Calculated properties

Calculations on a-AlSiHfTaOx (Al:Si:Hf:Ta = 43:21:18:18) with r²SCAN+rVV10 (remark: a learned potential made the glass; this method failed its lab check; its conductivities tend to be low) yield an Allen-Feldman thermal conductivity at 600 K of 0.979 W m-1 K-1.
With r²SCAN+rVV10, we obtain for a-SiLiSrOx (Si:Li:Sr = 50:25:25) (remark: a learned potential made the glass; this method failed its lab check; its conductivities tend to be low) an Allen-Feldman thermal conductivity at 100 K of 0.373 W m-1 K-1, an Allen-Feldman thermal conductivity at 150 K of 0.498 W m-1 K-1, an Allen-Feldman thermal conductivity at 200 K of 0.586 W m-1 K-1, an Allen-Feldman thermal conductivity at 250 K of 0.649 W m-1 K-1, an Allen-Feldman thermal conductivity at 400 K of 0.758 W m-1 K-1 and an Allen-Feldman thermal conductivity at 500 K of 0.797 W m-1 K-1.
Calculations on amorphous hafnium titanium oxide (Hf0.88Ti0.12O2) with r²SCAN+rVV10 (remark: a learned potential made the glass; this method failed its lab check; its conductivities tend to be low) yield an Allen-Feldman thermal conductivity at 100 K of 0.413 W m-1 K-1, an Allen-Feldman thermal conductivity at 150 K of 0.576 W m-1 K-1, an Allen-Feldman thermal conductivity at 200 K of 0.704 W m-1 K-1, an Allen-Feldman thermal conductivity at 250 K of 0.798 W m-1 K-1, an Allen-Feldman thermal conductivity at 400 K of 0.952 W m-1 K-1 and an Allen-Feldman thermal conductivity at 500 K of 1.00 W m-1 K-1.
With r²SCAN+rVV10, we obtain for amorphous Si26Te74 (remark: a learned potential made the glass; this method failed its lab check; its conductivities tend to be low) an Allen-Feldman thermal conductivity at 600 K of 0.119 W m-1 K-1.
With r²SCAN+rVV10, we obtain for a-SiCaLaOx (Si:Ca:La = 61:20:19) (remark: a learned potential made the glass; this method failed its lab check; its conductivities tend to be low) an Allen-Feldman thermal conductivity at 100 K of 0.382 W m-1 K-1, an Allen-Feldman thermal conductivity at 150 K of 0.511 W m-1 K-1, an Allen-Feldman thermal conductivity at 200 K of 0.597 W m-1 K-1, an Allen-Feldman thermal conductivity at 250 K of 0.657 W m-1 K-1, an Allen-Feldman thermal conductivity at 400 K of 0.762 W m-1 K-1 and an Allen-Feldman thermal conductivity at 500 K of 0.799 W m-1 K-1.
Calculations on amorphous Si64Al36 oxynitride with 55% N with r²SCAN+rVV10 (remark: a learned potential made the glass; this method failed its lab check; its conductivities tend to be low) yield an Allen-Feldman thermal conductivity at 100 K of 0.496 W m-1 K-1, an Allen-Feldman thermal conductivity at 150 K of 0.789 W m-1 K-1, an Allen-Feldman thermal conductivity at 200 K of 1.01 W m-1 K-1, an Allen-Feldman thermal conductivity at 250 K of 1.18 W m-1 K-1, an Allen-Feldman thermal conductivity at 400 K of 1.47 W m-1 K-1 and an Allen-Feldman thermal conductivity at 500 K of 1.57 W m-1 K-1.
With r²SCAN+rVV10, we obtain for amorphous Hf52Ta48 oxide (remark: a learned potential made the glass; this method failed its lab check; its conductivities tend to be low) an Allen-Feldman thermal conductivity at 600 K of 0.955 W m-1 K-1.
Calculations on a-Ge–As–Te–Se (15 at.% Ge, 21 at.% As, 49 at.% Te and 15 at.% Se) with r²SCAN+rVV10 (remark: a learned potential made the glass; this method failed its lab check; its conductivities tend to be low) yield an Allen-Feldman thermal conductivity at 600 K of 0.128 W m-1 K-1.
With r²SCAN+rVV10, we obtain for a-TaBiTiBaOx (Ta:Bi:Ti:Ba = 58:19:16:7) (remark: a learned potential made the glass; this method failed its lab check; its conductivities tend to be low) an Allen-Feldman thermal conductivity at 100 K of 0.329 W m-1 K-1, an Allen-Feldman thermal conductivity at 150 K of 0.447 W m-1 K-1, an Allen-Feldman thermal conductivity at 200 K of 0.535 W m-1 K-1, an Allen-Feldman thermal conductivity at 250 K of 0.599 W m-1 K-1, an Allen-Feldman thermal conductivity at 400 K of 0.707 W m-1 K-1 and an Allen-Feldman thermal conductivity at 500 K of 0.742 W m-1 K-1.
Calculations on amorphous Si84Al10B6 oxide with r²SCAN+rVV10 (remark: a learned potential made the glass; this method failed its lab check; its conductivities tend to be low) yield an Allen-Feldman thermal conductivity at 100 K of 0.480 W m-1 K-1, an Allen-Feldman thermal conductivity at 150 K of 0.665 W m-1 K-1, an Allen-Feldman thermal conductivity at 200 K of 0.794 W m-1 K-1, an Allen-Feldman thermal conductivity at 250 K of 0.887 W m-1 K-1, an Allen-Feldman thermal conductivity at 400 K of 1.05 W m-1 K-1 and an Allen-Feldman thermal conductivity at 500 K of 1.11 W m-1 K-1.
Calculations on a-TaHfAlOx (Ta:Hf:Al = 80:14:6) with r²SCAN+rVV10 (remark: a learned potential made the glass; this method failed its lab check; its conductivities tend to be low) yield an Allen-Feldman thermal conductivity at 100 K of 0.348 W m-1 K-1, an Allen-Feldman thermal conductivity at 150 K of 0.463 W m-1 K-1, an Allen-Feldman thermal conductivity at 200 K of 0.547 W m-1 K-1, an Allen-Feldman thermal conductivity at 250 K of 0.610 W m-1 K-1, an Allen-Feldman thermal conductivity at 400 K of 0.722 W m-1 K-1 and an Allen-Feldman thermal conductivity at 500 K of 0.760 W m-1 K-1.
With r²SCAN+rVV10, we obtain for a-TiTaOx (Ti:Ta = 60:40) (remark: a learned potential made the glass; this method failed its lab check; its conductivities tend to be low) an Allen-Feldman thermal conductivity at 600 K of 1.04 W m-1 K-1.
With r²SCAN+rVV10, we obtain for a-SnSiZrInOx (Sn:Si:Zr:In = 42:24:20:14) (remark: a learned potential made the glass; this method failed its lab check; its conductivities tend to be low) an Allen-Feldman thermal conductivity at 100 K of 0.404 W m-1 K-1, an Allen-Feldman thermal conductivity at 150 K of 0.542 W m-1 K-1, an Allen-Feldman thermal conductivity at 200 K of 0.638 W m-1 K-1, an Allen-Feldman thermal conductivity at 250 K of 0.706 W m-1 K-1, an Allen-Feldman thermal conductivity at 400 K of 0.812 W m-1 K-1 and an Allen-Feldman thermal conductivity at 500 K of 0.846 W m-1 K-1.
With r²SCAN+rVV10, we obtain for a-HfAlLaZrOx (Hf:Al:La:Zr = 42:25:21:12) (remark: a learned potential made the glass; this method failed its lab check; its conductivities tend to be low) an Allen-Feldman thermal conductivity at 100 K of 0.381 W m-1 K-1, an Allen-Feldman thermal conductivity at 150 K of 0.536 W m-1 K-1, an Allen-Feldman thermal conductivity at 200 K of 0.654 W m-1 K-1, an Allen-Feldman thermal conductivity at 250 K of 0.740 W m-1 K-1, an Allen-Feldman thermal conductivity at 400 K of 0.880 W m-1 K-1 and an Allen-Feldman thermal conductivity at 500 K of 0.923 W m-1 K-1.
With r²SCAN+rVV10, we obtain for a-SiCN (atomic ratio Si:C:N = 36:29:35, 2.756 g/cm3) (remark: a learned potential made the glass; this method failed its lab check; its conductivities tend to be low) an Allen-Feldman thermal conductivity at 600 K of 1.63 W m-1 K-1.
Calculations on amorphous Ge39Sb12Se27S22 with r²SCAN+rVV10 (remark: a learned potential made the glass; this method failed its lab check; its conductivities tend to be low) yield an Allen-Feldman thermal conductivity at 100 K of 0.170 W m-1 K-1, an Allen-Feldman thermal conductivity at 150 K of 0.184 W m-1 K-1, an Allen-Feldman thermal conductivity at 200 K of 0.190 W m-1 K-1, an Allen-Feldman thermal conductivity at 250 K of 0.193 W m-1 K-1, an Allen-Feldman thermal conductivity at 400 K of 0.197 W m-1 K-1 and an Allen-Feldman thermal conductivity at 500 K of 0.197 W m-1 K-1.